At the transition-state theory on rev-vdW-DF2//r2SCAN+rVV10 level, the reaction O-H* + Ru(tmm)(CO)3 → O-Ru(CO)3(tmm·H)* (Ru(tmm)(CO)3 = tricarbonyl(trimethylenemethane)ruthenium) at a full inhibitor layer of trimethoxy(phenyl)silane (bound by SiPh(OMe)3 + H* → SiC8H11O2* + CH4O; 2.1 per nm²), less one molecule per cell, on amorphous SiO2 film surface with an areal OH density of 4.1/nm² (10 Pa gas pressure, 1.45 nm² cell) (remark: not checked against measurements; from a constrained structure, not a true saddle; one patch of a glass that a learned potential made; the product can fall back, so it assumes a further step that takes 1 s; the reference layer relaxed to a lower form; the slab has a lower form; with estimated vibrations) shows a log10 of the net rate per site in s⁻¹ at 150 °C, ignoring competing reactions of -12.6, a log10 of the net rate per site in s⁻¹ at 250 °C, ignoring competing reactions of -11.3 and a log10 of the net rate per site in s⁻¹ at 350 °C, ignoring competing reactions of -11.7. At the B2GP-PLYP-D3(BJ)//ωB97X-D3(BJ) level, the gas-phase dissociative ionization e⁻ + Ta(NtBu)F2 → TaF2⁺ + NtBu + 2 e⁻ (remark: not checked against measurements) shows a thermodynamic threshold (T = 0 K) of 14.29 eV. At the harmonic transition-state theory on RPBE//rev-vdW-DF2 level, the reaction C2H2* → 2 CH* on Rh(111) precovered with 23.8 B per nm² (1.01 nm² cell) (remark: the layer has a lower arrangement that the search missed; the surface itself rearranges; counts from the reactant's rearranged layer; the top may be too high, as its layer is in a higher form than the reactant's) shows a log10 of the reactive sticking probability at 300 °C of 0.0. At the a collision-limit estimate on PBE0-D3(BJ) level, the gas-phase reaction SiH3(NsBu2) → SiH3 + NsBu2 (remark: not checked against measurements) shows a log10 of an upper bound on the high-pressure rate constant in s⁻¹ at 200 °C of -19.0, a log10 of an upper bound on the high-pressure rate constant in s⁻¹ at 300 °C of -12.3 and a log10 of an upper bound on the high-pressure rate constant in s⁻¹ at 400 °C of -7.7. According to HSE06 ΔSCF on r2SCAN geometries, an In atom (with a share of the trapped electrons; neighbours O at 2.13, 2.19, 2.38 and 2.61 Å; nearest metal Zn at 2.94 Å; 2.87 Å from the defect) at interstitial H (charge -1; as a hydroxyl; nearest metals Ga at 2.4 Å, Ga at 2.6 Å, Zn at 2.9 Å, In at 2.9 Å and Zn at 3.0 Å) in amorphous InGaZnO4 (remark: not checked against measurements; a learned potential made the glass; it may ionize in a larger cell; metals trap two of the electrons, and in HSE06 such forms are almost never as stable as charge +1; includes a lasting rearrangement of the glass; without the cell's charged background, about 0.2 eV higher per unit of positive charge) has an In 3d core-level shift (CLS) from the mean In binding energy in the pristine film of -1.19 eV. According to scalar-relativistic LDA, a two-atom system of uncharged N and In in free space (different orbitals for different spins, lowest state found) (remark: unlike r2SCAN's) has a N↑ − N↓ at 1.6 Å separation of 0.00. According to rev-vdW-DF2, the bond-breaking step RuO4* → RuO3* + O* on hydrogen-precovered ruthenium (0001), 11.8 H nm⁻² (in-plane cell area 1.02 nm²) (remark: this method missed its lab check on clean surfaces' barriers; it may split as it lands) has an intrinsic activation energy of the surface step, from the adsorbed reactant of 0.23 eV. At the RPBE ΔSCF on r2SCAN+rVV10 geometries level, a surface Ru atom (bonded to H, 6 Al and 4 Ru, and to 2 C of the adsorbate; 0.2 Å above the adsorbate-free surface's top heavy atom) beside reacted ZnEt2 (split into C2H5Zn (on Ru) and C2H5 (on Ru)) on bare RuAl(110) (coverage 1.00 per nm²) (remark: its lab check passed, but had no case like this; other products may be lower) shows a Ru 3d5/2 relative binding energy (substrate line set to zero) of 0.45 eV. At the PBEsol on HSE06 geometries level, the point defect Va_{Ge} in diamond-cubic germanium [Fd-3m, #227] (at the measured lattice, charge -3, spin 1/2, about C1 symmetry, nucleus: Ge with 3 Ge at 2.49 to 2.53 Å, with the most spin) (remark: probably depends on the cell's size; sensitive to the k-mesh; the isotropic part lacks core polarization) shows an a_iso(⁷³Ge) of -122 MHz and a ⁷³Ge dipolar hyperfine constant T (A∥ = a_iso + 2T) of -4.63 MHz. According to transition-state theory on PBE0-D3(BJ) with Lindemann falloff, the gas-phase reaction CH2CHI → C2H2 + HI (remark: the same calculation in ωB97M-V missed its lab check on main-group rates) has a log10(k/s⁻¹) at 300 °C and 100 Pa N2 of -9.9. According to scalar-relativistic Hartree-Fock, an isolated pair of neutral Cu and Pd atoms (lowest electronic state found, relative to the separate atoms) (remark: not checked against measurements) has a pair interaction energy at an interatomic distance of 1.3 Å of 35.95 eV, a pair interaction energy at an interatomic distance of 1.4 Å of 22.74 eV, a pair interaction energy at an interatomic distance of 1.5 Å of 14.28 eV, a pair interaction energy at an interatomic distance of 1.6 Å of 8.842 eV, a pair interaction energy at an interatomic distance of 1.8 Å of 3.096 eV and a pair interaction energy at an interatomic distance of 2 Å of 0.782 eV. At the rev-vdW-DF2 with spin-orbit coupling level, 3R-stacked bilayer MoS2 (AbA BcB) (biaxially strained by -2%, stacking written from the bottom layer up, anion sites capitalized) (remark: not checked against measurements) shows an E_v(Γ) vs. top-surface vacuum level of -5.892 eV, a proportion of the valence-band-edge state localised in layer 1 from the bottom of 47 %, a proportion of the valence-band-edge state localised in layer 2 from the bottom of 53 %, an energy of the conduction band bottom at 0.53 of the Γ-to-K line with the top-side vacuum level set to zero of -4.526 eV, a contribution of layer 1 from the bottom to the conduction band minimum of 59 % and a contribution of layer 2 from the bottom to the conduction band minimum of 41 %. According to RPBE on rescaled r2SCAN geometries, an isolated 0.72 nm thick (110) slab of Al3Sc (scandium trialuminide) [Pm-3m, #221] (conduction along [001] at 300 K, ordered array of 4.2 hydrogen adatoms per nm² on the upper face of 5 atomic layers ending in aluminum on both sides) (remark: not checked against measurements) has a G_ball/W (ΔE_F = -0.2 eV) of 5.72 G₀/nm, a G_ball/W (ΔE_F = -0.1 eV) of 6.20 G₀/nm, a G_ball/W (ΔE_F = +0.1 eV) of 6.70 G₀/nm and a G_ball/W (ΔE_F = +0.2 eV) of 6.51 G₀/nm. At the DFT-r2SCAN level, Ta (elemental tantalum) [Im-3m, #229] (under [111] uniaxial tensile stress) (remark: the structure may change to another form before the highest stress; past the first instability in r2SCAN) shows a deformation energy ΔE at 37.5% strain in tension of 721.1 meV/atom, a deformation energy ΔE at 40% strain in tension of 791.4 meV/atom and a deformation energy ΔE at 42.5% strain in tension of 858.8 meV/atom. At the r2SCAN+rVV10 level, the reaction Si-F + HF → Si-F + HF of one molecule with one Si-F bond in Si36F8O68 model of FSG (SiOF) containing 7 atom % F (at one 1.58 Å bond picked for a low transition state, with the attacked Si bonded to F at 1.58, O at 1.60, O at 1.61 and O at 1.61 Å, and the leaving F to Si at 1.58 Å, the 2nd of 2 such) (remark: the glass is a bond-switching model; an exchange, so it measures only a rearrangement of the glass) shows a zero-point contribution to the reaction energy (referenced to the isolated molecule and the empty glass, by-product in the gas phase) of 0.00 eV. At the RPBE//r2SCAN+rVV10 level, the etch step F(g) → F (on the site's own Si), with the surface's Si-Si parted (the first reaction of F• near the Si-Ge back bond of (*Ge)(*Si)SiF2; once the site has reacted with 1 F2) on Si0.5Ge0.5(100)-2×1 capped with one F per dimer atom (starting site geometry: one Si bound to F (1.59 Å), F (1.59 Å), Si (2.34 Å) and Ge (2.38 Å), cell area: 1.22 nm²) (remark: not checked against measurements; one random arrangement of the alloy) shows a reaction energy from the separated reactants to the product of -3.71 eV. According to PBEsol on r2SCAN geometries, Ru diffusing by the vacancy mechanism in Ti5Si3 (pentatitanium trisilicide) [P63/mcm, #193] (replacing titanium, with a titanium-site vacancy as its partner) (remark: the same calculation in r2SCAN missed its lab check) has a Q at fixed vacancy concentration of 2.87 eV. At the r2SCAN+rVV10 level, a surface Hf atom (bonded to 6 O, and to N of the adsorbate; 1.8 Å below the adsorbate-free surface's top heavy atom; one of 2 alike) beside the adsorbed product of the step O-H* + HfCp(NMe2)3 → O-Hf(C5H5)(NMe2)2* + HNMe2 on hydroxylated monoclinic HfO2 (-111) facet with 2.3 terminal OH and 2.3 μ-OH groups per nm² (θ = 0.76 nm⁻²) (remark: the product may have lower forms) shows a min. Hf-O bond distance of 2.10 Å, a distance from Hf to its farthest bonded O neighbor of 2.26 Å and an interatomic distance of the Hf-N bond (substrate to adsorbate) of 2.36 Å. According to harmonic transition-state theory on optB88-vdW//rev-vdW-DF2, the reaction SiBr2Cl* → SiBrCl* + Br* on Si-terminated TaSi2(10-12) (remark: the same calculation in rev-vdW-DF2 missed its lab check on barriers) has a log10(k_1/s⁻¹), forward step, T = 200 °C of 10.9, a log10(k_1/s⁻¹), forward step, T = 300 °C of 11.2, a log10(k_1/s⁻¹), forward step, T = 400 °C of 11.4 and a 300 °C reverse rate constant per site at unit coverages, log10(k/s⁻¹) of 8.8. At the DFT-HSE06 level, H_i near the Si3N4/GaN interface, both polar faces of GaN (5.4 Å into the GaN from interface 2, the N face, (000-1), of GaN against Si3N4, bonded to 1 Ga + 1 N at charge +1, bonded to 3 Ga at charge -1) (remark: one site in one model; this method missed its lab check; includes rebonding) shows a mass-weighted structural difference between the equilibrium geometries in charge states +1 and -1 of 7.0 amu^½ Å. At the LAK ΔSCF on r2SCAN geometries level, an O atom (neighbours Ga at 1.86 Å (which has 4 O), Ga at 1.96 Å (5 O), In at 2.24 Å (6 O), Ga at 2.33 Å (5 O)) in In-Ga-Zn oxide (amorphous, 2:1:3 metal atomic ratio) (quenched, defect-free, sample ID 1) (remark: not checked against measurements; a learned potential made the glass) shows an O 1s core-level shift (CLS) from the mean O binding energy in the pristine film of 0.49 eV. According to r2SCAN + harmonic transition-state theory, an N dangling bond (backed by two Si) near the interface of Si3N4 on the polar faces of Al0.25Ga0.75N (3.3 Å into the amorphous Si3N4 from interface 2, the N face, (000-1), of Al0.25Ga0.75N against Si3N4, total charge 0, reaction: N• + H2 → N-H + H) (remark: one path at one site in one model; the released atom ends up bonded, not free; more than one step, with one saddle converged; only H's modes are counted; no tunnelling; not checked against measurements) has a k_H/k_D for the reverse reaction at 125 °C of 6.6 and a k_H/k_D for the reverse reaction at 400 °C of 3.0. According to r2SCAN+rVV10, a 3-atom Rh cluster on bare ZrN(100) (lowest form found, unreacted with the surface) (remark: this method missed its lab check; the program warned about an electronic state) has a detachment energy of one atom to an isolated adatom of 0.47 eV. At the ωB97M-V//ωB97X-D3(BJ) level, gaseous SnH2Ph (name: dihydrido(phenyl)tin) shows a change in cation energy upon geometry optimization from the neutral structure of -0.81 eV and an anion relaxation energy (E_relaxed − E_neutral geometry) of -0.57 eV.